{"formula": "Al_i diffusion along the Σ3 (112)[11̄0] symmetric tilt boundary in RuAl (CsCl type)", "xc": "r²SCAN", "remark": "not checked against measurements; the defect's lowest form includes an antisite, and might come apart", "ΔE_seg (reference: same defect in bulk RuAl, negative = segregation favored) [eV]": -0.84}
{"formula": "diffusion of the pair of substitutional S and a vacancy on Ru sites along the coincidence interface of RuAl(110) with Si-terminated 3C-SiC(111)", "case": "commensurate 13:20 interface supercell, rotated 16.1°, SiC strained 0.8%/-1.3%", "xc": "r²SCAN", "remark": "this method missed its lab check; an idealized interface; the defect's lowest form includes an antisite, and might come apart", "ΔE_seg (reference: same defect in bulk RuAl, negative = segregation favored) [eV]": -1.39}
{"formula": "diffusion of the interstitial C along the coincidence interface of RuAl(110) with Ti-terminated TiN(111)", "case": "commensurate 13:21 interface supercell, rotated 11.3°, TiN strained 1.7%/-1.2%", "xc": "r²SCAN", "remark": "this method missed its lab check; an idealized interface", "ΔE_seg (reference: same defect in bulk RuAl, negative = segregation favored) [eV]": -1.73}